| crystal | symmetry | method | cell volume per atom [Å3/atom] |
|---|---|---|---|
| Pd₇ZnAs₂ | I4/mmm | r2SCAN | 15.8 |
| MgNi5Ga4 | P4/mmm | r2SCAN | 12.3 |
| CsNaNpCl6 | P-31c | r2SCAN+rVV10 | 35.6 |
| Dy3CuGeS7 | P63 | r2SCAN | 20.3 |
| Ti6CoNi5 | C2/m | r2SCAN | 13.4 |
| Zr5Ga6 | Cmmm | r2SCAN | 18.9 |
| Cs₃Ce₂ThS₆ | C2/m | r2SCAN+rVV10 | 31.0 |
| K₃Gd(C₂O₄)₃·3H₂O | P1̄ | r2SCAN+rVV10 | 11.7 |
| Cs₂RbTlF₄ | P2/m | r2SCAN | 24.4 |
| ThNiIn | P6̄2m | r2SCAN | 21.4 |
| SrY₃Fe₄O₁₂ | Pm | r2SCAN+U | 11.4 |
| C₁₃H₁₁NO₅S | P1̄ | r2SCAN+rVV10 | 9.9 |
| InGa2Sn4 | Cmmm | r2SCAN | 25.4 |
| HfNi₅B₂ | Immm | r2SCAN | 10.3 |
| MgTiNi4 | F-43m | r2SCAN | 12.4 |
| Ca₆In₅N | R3̄c | r2SCAN | 27.6 |
| C20H30Cl2O2P2Pt | P-1 | r2SCAN+rVV10 | 9.5 |
| MnFe₂Rh | I4̄m2 | r2SCAN | 12.9 |
| LaAu4Zn2 | I4/mmm | r2SCAN | 19.0 |
| WP4O12 | C2/c | r2SCAN+U | 12.9 |
| LaIn2Sn | P4/mmm | r2SCAN | 27.3 |
| VRh₆Ge | P4/mmm | r2SCAN | 13.6 |
| Nb₂PTe₂ | R3̄m | r2SCAN+rVV10 | 23.2 |
| La₂Ni₃RuAs₄ | P4̄m2 | r2SCAN | 17.4 |